{"formula": "tetragonal TaRuCo2", "sg": "I4/mmm", "case": "neutral tantalum vacancy (V(Ta)), 32-atom cell", "xc": "HISS", "N(E) within ~0.4 eV of E_F [states/eV per atom]": 0.594}